First-principles data

With GGA-PBEsol, we obtain for MgHfGa₆ (space group P4/mmm) a bulk modulus of 82 GPa.
Calculations on CaZn₂Ga₄ (space group I4/mmm) with DFT-LDA (remark: doubtful: it includes the strain energy of another functional's geometry) yield a formation energy of -0.21 eV per atom.